First-principles data

TaSe₂ (space group R-3m, No. 166), +3% biaxial strain in the (0001) plane by rVV10 → density of states within about 0.2 eV of the Fermi level 0.673 states/eV per atom, mean Fermi velocity 4.119 10⁵ m/s, energy relative to the unstrained cell 16.80 meV/atom, mean in-plane stress, positive in tension 3.653 GPa
GeSb₂Se₄ (space group R-3m, No. 166), -2.25% uniaxial strain along [0001], other dimensions held by r2SCAN+rVV10 → mean distance to the nearest neighbour 2.786 Å, shortest distance from Se to its first shell of neighbours 2.779 Å, longest distance from Se to its first shell of neighbours 2.983 Å